Computed values

The band of the umbrella of CH3 bonded to C (mixed with the wag of CH2 bonded to C and N; 8 modes per cell) at the reacting site after the step O-H* + Hf(NEt2)4 → O-Hf(NEt2)3* + HNEt2 on α-cristobalite SiO2(101) slab bearing 4.9 single silanols (≡Si-OH) per square nanometer of surface (1.6 nm² supercell) was studied in r²SCAN+rVV10 (remark: the product may have lower forms), where its proportion of the band due to the named motion equals 61 %.